DFT results

When substitutional Ag on the Nb site (5-fold site) in γ-Nb4N3 in I4/mmm (1 in 20) is calculated with GAM, the density of states within about 0.4 eV of the Fermi energy is 0.433 states/eV per atom.